crystal	symmetry	case	theory	remark	result
beta-Si3N4	P63/m	C on N's site next to C on Si's site, charge -3, C1 symmetry, local vibrational mode: the highest of 2 found about its light atoms, mainly a stretch of C-C	r²SCAN	further local modes may be missing	ν_harm 1458 1/cm; harmonic LVM frequency ω of the doubly ¹³C-labeled defect (both ¹²C replaced) 1402 1/cm
hydroxylated α-Al₂O₃(0001) slab bearing 15.3 bridging OH per square nanometer of surface	-	band of the O-H stretch of OH bonded to two Al (the lower in wavenumber of 2 such; 7 modes per cell), 1.4 nm² per periodic cell	r2SCAN+rVV10	such values missed their lab check in r2SCAN+rVV10	harmonic freq. (intensity-weighted avg.) 3808 1/cm; Morse-estimated fundamental ν01 3620 1/cm; ω_harm (D in place of H) 2770 1/cm
a-SiO₂ terminated by OH at an areal density of 4.1 nm⁻²	-	band of the O-H stretch of weakly hydrogen-bonded OH bonded to Si (one mode per cell) at the reacting site after the step O-H* + SiMe3Cl → O-SiMe2Cl* + CH4, 1.5 nm² per periodic cell	rev-vdW-DF2	such values missed their lab check in r2SCAN+rVV10; one small patch, and a learned potential made the glass; the product may have lower forms	ν̃_harm 3418 1/cm
Si(110) covered with hydrogen except at the reacting site	-	band of the bend of SiH bonded to three Si (4 modes per cell) at the reacting site after the step SiH2Cl2(g) → SiH2Cl* + Cl* (at two bonded surface atoms (bare Ge and bare Ge)), 1.3 nm² per periodic cell	rev-vdW-DF2	the product may have lower forms	harmonic freq. (intensity-weighted avg.) 601 1/cm